DFT results

According to r2SCAN, sulfur in an interstitial position (S$_{\mathrm{i}}$) in Cu [Fm$\bar{3}$m] (most stable site, S next to 6 Cu) has a vibrational energy ħω of S in the fixed host (lowest of three modes) of 41 meV, a vibrational energy ħω of S in the fixed host (middle of three modes) of 45 meV and a vibrational energy ħω of S in the fixed host (highest of three modes) of 45 meV.